Computed values

compound, system, method, remark, segregation energy from a substitutional site in bulk Mo (negative if bound) (most stable site) [eV]
Mn segregant at the Σ3 (112)[1-10] STGB in bcc Mo, one segregated atom for every 0.73 nm² of boundary, DFT-PBEsol, the same calculation in r2SCAN missed its lab check, -0.14